Calculated properties

RPBE//rev-vdW-DF2 predicts that the elementary step CH3CH* → CH3C* + H* at the Al/Ir-terminated (110) surface of IrAl has an energy barrier for the surface reaction from the adsorbed initial state of 0.66 eV.

RPBE//rev-vdW-DF2 gives RhH(PF3)4* dissociation into RhH(PF3)3* and PF3* on the Al/Rh-terminated RhAl(110) surface (remark: the reactant is unbound in this method, so this means little) an energy barrier for the surface reaction from the adsorbed initial state of 1.21 eV.